First-principles data

| Formula | Space group | System | Functional | Calculated band gap [eV] |
|---|---|---|---|---|
| TiIrCoGe | I-4m2, no. 119 | (1 0 0) facet, 5.8 Å thick layer | mBEEF | 0.00 |
| Mg2Cu3Ga | P63/mmc, no. 194 | - | HSE06 hybrid DFT | 0.00 |